## bare Cu(111) versus amorphous SiO2 with 4.1 OH per nm², initial uptake of pentakis(dimethylamido)tantalum after the inhibitor (dimethylamino)trimethylsilane (100 Pa; a layer with a one-molecule gap in each cell wherever it stays), precursor at 10 Pa
transition-state theory on r2SCAN+rVV10 (no better than guessing on published processes) results
remark: this method missed its lab check on sticking probabilities; first steps on ideal surfaces, not a film's selectivity; one patch of a glass that a learned potential made; the slab has a lower form; this approach missed its lab check on selectivity; uptake on Cu(111) may be too high; uptake on SiO2 may be too high
base-10 logarithm of the uptake rate on Cu(111) relative to SiO$_{2}$ at 150 °C: 9.2
base-10 logarithm of the uptake rate on Cu(111) relative to SiO$_{2}$ at 250 °C: 9.0